DFT results

## B at the Σ7 STGB (boundary plane (21-30), tilt axis [0001]) in hcp Ru, interstitial, 1.64 solute atoms/nm²
r²SCAN results
minimum B-Ru distance: 2.02 angstrom
Bader charge of the B solute: -0.11 e
grain boundary expansion relative to the clean boundary, measured along the boundary normal: 0.08 angstrom